Simulation summary

* the gas-phase dissociative electron attachment e⁻ + InMe2Cl → InMe2 + Cl⁻: CCSD(T)//ωB97X-D3(BJ) (remark: not checked against measurements) 0 K thermochemical threshold energy 0.80 eV
* AlEt3 adsorbed on fluorinated monoclinic ZrO2(-111), with 18.0 F per nm², molecular adsorbate, areal density 0.75 nm⁻²: r2SCAN+rVV10 (remark: partly dissociated, with a bond stretched by over 18%; the surface is metastable, as it has a lower form; a bond of the surface opens) shortest bond from adsorbate C to surface Zr 2.34 Å, shortest bond from adsorbate Al to surface F 1.82 Å, largest Al-C bond length change upon adsorption 0.423 Å, largest adsorption-induced change in C-C bond length -0.013 Å
* substrate-free HfO<sub>2</sub> film with a thickness of 2 cation layers, cut parallel to the (100) plane of the polar Pca21 crystal, clean slab with relaxed in-plane lattice vectors, areas from the initial (as-cut) cell, polar axis along [001]: r2SCAN on r2SCAN+rVV10 geometries (remark: not checked against measurements) polymorph energy of the bulk from which the slab was cut, measured from the monoclinic (P21/c) bulk 61.7 meV per cation
* gas-phase reaction Al(CH3CH(CH2)CH3)Br2 → Al(CH3)Br2 + CH3CHCH2: CCSD(T)//PBE0-D3(BJ) (remark: the same calculation in ωB97M-V missed its lab check on main-group barriers) activation enthalpy of an individual reaction step at 298 K 153.5 kJ mol⁻¹
* fluorinated rutile GeO2(110), with 5.6 terminal F and 5.6 bridging F per nm², band of the Ge-F stretch of F bonded to Ge (6 modes per cell), 1.1 nm² cell: PBEsol (remark: not checked against measurements) integrated IR absorption intensity per cell, polarised along the surface normal 170 km/mol
* bare W(110), reaction Hf(MeCp)2Me(OMe) → Hf(MeCp)2(OMe)* + Me* (Hf(MeCp)2Me(OMe) = methoxo(methyl)bis(methylcyclopentadienyl)hafnium) at a full inhibitor layer of bis(dimethylamino)dimethylsilane (bound by SiMe2(NMe2)2 → SiC4H12N* + C2H6N*; 1.3 per nm²), 1.48 nm² cell, gas at 10 Pa: transition-state theory on rev-vdW-DF2//r2SCAN+rVV10 (remark: not checked against measurements; an unconfirmed saddle; the inhibitors move aside, over an unknown barrier; with estimated vibrations) log10 of the rate constant from the adsorbed state in s⁻¹ at 250 °C -10.1
* c-boron phosphide, Ni substituting for B, under the most favourable growth conditions for the dopant, Δμ_Ni = -0.66 eV and Δμ_B = -0.66 eV relative to the elemental phases: r2SCAN with HSE06 band edges (remark: not checked against measurements) defect formation energy at the valence band maximum (q = +1) 2.19 eV, defect formation energy at the valence band maximum (q = 0) 2.72 eV, defect formation energy at the valence band maximum (q = -1) 4.05 eV, defect formation energy at the valence band maximum (q = -2) 5.99 eV, defect formation energy E^f for a mid-gap Fermi level 2.72 eV
* bare Ru(0001), tricarbonyl(1,3-cyclohexadiene)ruthenium adsorbed on a full inhibitor layer of bis(dimethylamino)dimethylsilane (bound by SiMe2(NMe2)2 → SiC6H17N2* + ½ H2; 1.9 per nm²), less one molecule per cell,, 1.57 nm² cell: r2SCAN+rVV10 d<sub>min</sub>(C_molecule–Ru_surface) 2.02 Å, precursor Ru height relative to the top of the undisturbed layer (highest heavy atom) -2.4 Å, net Bader charge on the adsorbed molecule -1.83 e
* orthorhombic calcium monosilicide (CaSi) in Cmcm, C interstitial: RPBE + defect scattering theory (remark: not checked against measurements) orientationally averaged specific residual resistivity (dilute limit) 51.4 μΩ cm per at.%
* diamond (carbon), Ba substitutional, charge state q = 0: PBEsol (partly with r2SCAN force constants) + T-matrix and Boltzmann transport (remark: the same calculation in r2SCAN missed its lab check; from a small supercell, whose images affect the defect strongly) threshold defect concentration (10% decrease in lattice thermal conductivity κ<sub>lat</sub>, 300 K) 8.7e+17 cm⁻³, threshold defect concentration (50% decrease in lattice thermal conductivity κ<sub>lat</sub>, 300 K) 1.3e+19 cm⁻³
* wurtzite ZnO in P63mc, N on O's site next to S on O's site, charge -1, atom: S with 4 Zn at 2.22 to 2.27 Å, part of the defect: HSE06 ΔSCF on r2SCAN geometries (remark: such values missed their lab check, which had only other elements) S 2p core-level binding energy shift relative to substitutional S on the O site in charge state 0 -0.50 eV
* amorphous SiO<sub>2</sub> surface model (OH coverage = 4.1 nm⁻²), band of the antisymmetric deformation of CH3 bonded to O (4 modes per cell) at the reacting site after the step O-H* + Si(nPr)(OMe)3 → O-Si(nPr)(OMe)2* + MeOH, simulation cell of 1.5 nm²: PBEsol (remark: not checked against measurements; one small patch, and a learned potential made the glass; the product may have lower forms) integrated IR absorption intensity per cell, polarised along the surface normal 4.3 km/mol